Calculated properties

| Formula | Space group | Case | Functional | Remark | Result |
|---|---|---|---|---|---|
| methylated a-SiO₂ slab modeling SiOCH, bearing 2.8 Si-CH₃ groups and 1.4 OH groups per nm² | - | reaction O-H* + AlCl3 → O-AlCl2* + HCl, supercell area 1.45 nm², p_gas = 10 Pa | transition-state theory on ωB97M-V//r²SCAN+rVV10 | r2SCAN+rVV10 missed its lab check on sticking probabilities; a lower path may exist; one patch of a glass that a learned potential made; the slab may have a lower form | log10 of the net rate per site in s⁻¹ at 150 °C, for this reaction in the absence of competing ones 3.4; log10 of the net rate per site in s⁻¹ at 250 °C, for this reaction in the absence of competing ones 4.2; log10 of the net rate per site in s⁻¹ at 350 °C, for this reaction in the absence of competing ones 4.1; log10 of the net rate per site in s⁻¹ at 450 °C, for this reaction in the absence of competing ones 3.8 |
| an O vacancy near the interface of amorphous Al2O3 on amorphous InGa3Zn2O8 | - | 6.3 Å into the amorphous InGa3Zn2O8 from interface 1, at a site bonded to 1 Ga + 2 In + 1 Zn, Fermi level at the VBM of amorphous InGa3Zn2O8, against O2 molecules | HSE06 hybrid DFT | one site in one model; a lower structure may be missing; not checked against measurements | defect formation energy in charge state +2 -2.97 eV |
| wurtzite-type ZnO with magnesium substituted on 66.7% of the cation sites | - | (0001) monodomain film, in-plane biaxial strain +1%, a single quasi-random Mg₃₂Zn₁₆O₄₈ configuration | r²SCAN+rVV10 | - | clamped-ion term e33^(0) -0.24 C/m2; internal-strain contribution to the piezoelectric constant e33 2.17 C/m2; elastic stiffness coefficient C33, clamped-ion contribution 256 GPa |
| non-crystalline Ga-Zn oxide of metal composition Ga:Zn = 2:1 | - | Zn atom (neighbours O at 1.95, 2.02, 2.06 and 2.08 Å; H at 1.74 Å; nearest metal Ga at 2.79 Å; 1.74 Å from the defect) at interstitial H (charge 0; as H on metal; nearest metals Zn at 1.7 Å, Zn at 1.8 Å, Zn at 2.1 Å, Ga at 3.3 Å and Ga at 3.5 Å) | LAK on r²SCAN geometries | a learned potential made the glass; the isotropic part lacks core polarization; this form is never the stable one in HSE06 | Fermi contact term a_iso for ⁶⁷Zn -58.3 MHz; principal value of A(⁶⁷Zn) with the smallest magnitude -45.7 MHz; intermediate-magnitude principal value of the ⁶⁷Zn hyperfine tensor -52.6 MHz; largest-magnitude ⁶⁷Zn A-tensor principal component -76.5 MHz |
| free-standing (110) film of 8 cation layers cut from zinc blende (F-43m) AlN | - | indices based on a 4.4 × 4.4 × 4.4 Å unit cell, bare surfaces | HSE06 on r²SCAN+rVV10 geometries | not checked against measurements; the k-mesh can miss a band edge | Eea relative to the bulk conduction-band edge (mean of both sides) 2.38 eV |
| gaseous SnH⁺ | - | singlet, cation of: tin monohydride | ωB97X-D3(BJ) | - | energy of zero-point vibrations 0.117 eV; ω_harm 1887 cm⁻¹ |
| Y-doped rutile TiO₂ with 4 Y replacing Ti and 2 O vacancies per 8 formula units | - | lowest-energy configuration found, zero stress, space group P1 | DFT (PBEsol) | not checked against measurements; the rutile cell is probably only metastable | calculated band gap 3.15 eV |
| hydroxylated α-Al₂O₃(0001) (15.3 bridging OH/nm²) | - | Al atom (in C2H6Al; bonded to 2 C, and to 2 O of the surface) of the adsorbed product of the step O-SiMe3* + Al2Me6 → O-Al2Me5* + SiMe4 (earlier: SiMe3(NMe2) binds at O-H and loses NMe2 as HNMe2), at a coverage of 0.73/nm² | r²SCAN ΔSCF on r²SCAN+rVV10 geometries | its lab check passed, but had no case like this; the product may have lower forms | XPS chemical shift of Al 2p3/2 from the substrate component -0.12 eV; Al 2p3/2 XPS shift due to initial-state effects, measured from the substrate's own peak -0.19 eV; ΔBE_final(Al 2p3/2) vs. substrate peak 0.07 eV |
| H/Si(001)-(2×1) (fully covered apart from the reacting sites) | - | band of the rock of GeH3 bonded to Si (mixed with the rock of GeH3 bonded to Ge; motion of the slab's own bonds; 2 modes per cell) at the reacting site after the step Ge2H6(g) → GeH3* + GeH3* (at neighbouring atoms of two dimers in one row (bare Si and bare Ge)), 2.4 nm² surface cell | r²SCAN+rVV10 | the product may have lower forms | harmonic vibrational frequency of the band's lowest mode 464 cm⁻¹; harmonic wavenumber of the highest mode in the band 476 cm⁻¹ |
| a-InGaZnO₄ (low density, 5.24 g/cc) | - | In atom (neighbours O at 2.07, 2.15, 2.21, 2.22, 2.24 and 2.27 Å; nearest metal Ga at 3.04 Å; 3.03 Å from the defect) at interstitial H (charge 0; as H on metal; nearest metals Zn at 1.7 Å, Zn at 1.8 Å, In at 3.0 Å, Zn at 3.1 Å and Ga at 3.5 Å) | r2SCAN meta-GGA | a learned potential made the glass; the structure isn't a minimum in HSE06; this method's Ga and In couplings were 30 to 70% too small in two measured radicals; the isotropic part lacks core polarization; this form is never the stable one in HSE06 | ¹¹⁵In Fermi contact hyperfine coupling -24.3 MHz; smallest-magnitude principal value of the ¹¹⁵In hyperfine tensor -24.1 MHz; principal hyperfine parameter Aii of ¹¹⁵In (second largest in magnitude) -24.2 MHz; principal ¹¹⁵In hyperfine coupling constant of greatest magnitude -24.5 MHz |
| CH2 adsorbed on Ir(111) precovered with 7.8 CH3 per nm² | - | 1.03 nm² cell | RPBE//rev-vdW-DF2 | the same calculation in rev-vdW-DF2 missed its lab check on clean surfaces; the layer rearranges into a higher form than its reference, and a lower one may exist; an adsorbed state may be short-lived | formation energy referenced to gas-phase CH₄ and H₂ 2.44 eV; E_ads − E_ads(clean surface), positive if weaker 1.32 eV |
| rupture by HF in an aqueous medium of the silicon-silicon bond in the SiH₂(OH)-Si(SiH₃)(GeH₃)₂ cluster used to model SiGe | - | 3 added explicit waters, c(etchant) = 1 mol/L, along the associative path | ωB97M-V/C-PCM//B3LYP-D4 | this method missed its lab check; in ωB97M-V/SMD it lies below a neighboring minimum, so is no barrier from that side | G(TS3, H transfer) − G(isolated reactants) at 25 °C 47.2 kJ/mol |
| O⁺ fragment ion production via e⁻ + WO₂(OH)₂ → WO(OH)₂ + O⁺ + 2e⁻ in the gas phase | - | - | PBE0-D3(BJ)//ωB97X-D3(BJ) | not checked against measurements | thermochemical onset at 0 K 20.84 eV |
| Zr3Al | Pm-3m | interstitial Zr | RPBE | not checked against measurements; its lowest form is Zr on Al's site plus Al interstitial | E_f,eff (300 °C, stoichiometric composition) 3.97 eV; complex binding energy (Zr on Al's site and Al interstitial, isolated defects minus complex) 0.51 eV |
| hydroxylated (-111) surface of monoclinic ZrO₂, with 4.5 bridging OH groups per nm² | - | reaction Mo(PhEt)2 → Mo(PhEt)* + PhEt (Mo(PhEt)2 = bis(ethylbenzene)molybdenum), supercell area 1.33 nm², p_gas = 10 Pa | transition-state theory on r²SCAN+rVV10 | this method missed its lab check on sticking probabilities; a higher saddle may lie on the way; a lower path may exist; an upper limit | Arrhenius activation energy of the surface reaction starting from the adsorbed state at 250 °C 1.76 eV; lg(A/s⁻¹) for the forward reaction of the adsorbed reactant, T = 250 °C 13.7; log10 of the forward rate constant from the adsorbed state (s⁻¹) at 250 °C -3.3; log10 of the reactive sticking coefficient at 250 °C -11.5 |
| gas-phase CF₂BrI fragmenting into CF₂Br and atomic iodine | - | - | B2GP-PLYP-D3(BJ)//ωB97X-D3(BJ) | not checked against measurements | BDE at 0 K 1.99 eV |